Calculated properties

formula; space group; method; result
Zr5Al3C; No. 193; r²SCAN, with independent particles; "365 nm k value of the film 2.35; film refractive index at 365 nm 2.24"
CrTi3S6; No. 148; Meep, on r²SCAN; "wire grid polarizer contrast ratio at 365 nm 15.8 dB; wire-grid polarizer transmittance at 365 nm 70 %"